Calculations on MgZnCdSSe2 (Cc, #9) with r2SCAN+SOC (remark: doubtful: it includes the strain energy of another functional's geometry) yield an energy of mixing from MgCd2SSe2 and MgZn2SSe2 in the Cmc21 structure of 0.846 meV/atom.